NbCl5 in P-1 (gap: HSE06, wavelength: 589, thickness: 500) was studied in r2SCAN+rVV10 with independent particles and HSE06's gap, at long wavelengths, where its long-wavelength refractive index (IPA) equals 2.12 and its independent-particle birefringence Δn in the long-wavelength limit equals 0.190.
F13 Na1 Sb4 in #1 (gap: HSE06, wavelength: 589, thickness: 500) was studied in r2SCAN+D3 with independent particles and HSE06's gap, at long wavelengths, where its long-wavelength refractive index (IPA) equals 1.65 and its independent-particle birefringence Δn in the long-wavelength limit equals 0.067.
Within r2SCAN with independent particles and HSE06's gap, at long wavelengths, As1 Ir1 P1 in #14 (gap: HSE06, wavelength: 589, thickness: 500) is found to have a long-wavelength refractive index (IPA) of 3.89 and an independent-particle birefringence Δn in the long-wavelength limit of 0.173.
Within r2SCAN+rVV10 with independent particles and G0W0's gap, at long wavelengths, cadmoselite (CdSe) (gap: G0W0, wavelength: 589, thickness: 500) is found to have a long-wavelength refractive index (IPA) of 2.42 and an independent-particle birefringence Δn in the long-wavelength limit of 0.009. Experiment gives it a refractive index of 2.55 (wurtzite, at 860 nm) and a size of the birefringence of 0.0195 (single crystal, at 2600 nm).
Cu1 Na1 S1 in #194 (gap: HSE06, wavelength: 589, thickness: 500) was studied in r2SCAN with independent particles and HSE06's gap, at long wavelengths, where its long-wavelength refractive index (IPA) equals 2.39 and its independent-particle birefringence Δn in the long-wavelength limit equals 0.446.
α-BaAlF5 (gap: HSE06, wavelength: 589, thickness: 500) was studied in r2SCAN with independent particles and HSE06's gap, at long wavelengths, where its long-wavelength refractive index (IPA) equals 1.47 and its independent-particle birefringence Δn in the long-wavelength limit equals 0.009.
Ge2 Li1 Lu1 O6 in #163 (gap: HSE06, wavelength: 589, thickness: 500) was studied in r2SCAN with independent particles and HSE06's gap, at long wavelengths, where its long-wavelength refractive index (IPA) equals 1.88 and its independent-particle birefringence Δn in the long-wavelength limit equals 0.024.
Within r2SCAN+rVV10 with independent particles and HSE06's gap, at long wavelengths, CaGe2Cl4 in P-3m1 (gap: HSE06, wavelength: 589, thickness: 500) is found to have a long-wavelength refractive index (IPA) of 2.27 and an independent-particle birefringence Δn in the long-wavelength limit of 0.482.
Within r2SCAN+rVV10 with independent particles and HSE06's gap, at long wavelengths, Br3 Hg1 Y1 in #147 (gap: HSE06, wavelength: 589, thickness: 500) is found to have a long-wavelength refractive index (IPA) of 2.19 and an independent-particle birefringence Δn in the long-wavelength limit of 0.252.
Within r2SCAN+rVV10 with independent particles and HSE06's gap, at long wavelengths, Cs2 Cu1 S4 V1 in #70 (gap: HSE06, wavelength: 589, thickness: 500) is found to have a long-wavelength refractive index (IPA) of 2.21 and an independent-particle birefringence Δn in the long-wavelength limit of 0.258.
GePO2F5 in C2 (gap: HSE06, wavelength: 589, thickness: 500) was studied in r2SCAN with independent particles and HSE06's gap, at long wavelengths, where its long-wavelength refractive index (IPA) equals 1.41 and its independent-particle birefringence Δn in the long-wavelength limit equals 0.035.
La3Cu3Sb4 in I-43d (gap: HSE06, wavelength: 589, thickness: 500) was studied in r2SCAN+rVV10 with independent particles and HSE06's gap, at long wavelengths, where its long-wavelength refractive index (IPA) equals 4.54 and its independent-particle birefringence Δn in the long-wavelength limit equals 0.000.